DFT results

formula & case & functional & remark & result \\
\hline
bare NiAl(110) & surface Ni atom (bonded to 6 Al and 3 Ni, and to P of the adsorbate; 0.2 Å below the adsorbate-free surface's top heavy atom; one of 2 alike) beside reacted PCl3 (split into P (on Al and Ni) and 3 × Cl (on Al and Ni)), coverage 1.08 per nm² & r²SCAN ΔSCF on r²SCAN+rVV10 geometries & its lab check passed, but had no case like this; other products may be lower & Ni 2p3/2 core-electron binding energy (CEBE) from E_F on a scale anchored to one measured line 852.83 eV; binding energy offset of the nickel 2p3/2 photoemission peak from the substrate's own peak -0.05 eV; initial-state contribution to the Ni 2p3/2 core-level shift relative to the substrate peak -0.09 eV; final-state relaxation term in BE(Ni 2p3/2) − BE(substrate Ni 2p3/2) 0.04 eV \\
bare NiSi (010) substrate (Pnma axes, b < a, c) & surface Ni atom (bonded to H and 4 Si, and to Ge of the adsorbate; 0.3 Å above the adsorbate-free surface's top heavy atom) beside intact adsorbed GeH4, 0.89 nm⁻² coverage & r²SCAN ΔSCF on r²SCAN+rVV10 geometries & its lab check passed, but had no case like this; the thin slab distorts; the surface is metastable, as it has a lower form; partly dissociated, with a bond stretched by over 18%; its calibration, in a metal, may not carry over; at best metastable, as a reacted form is lower & Ni 2p3/2 core-electron binding energy (CEBE) from E_F on a scale anchored to one measured line 853.52 eV \\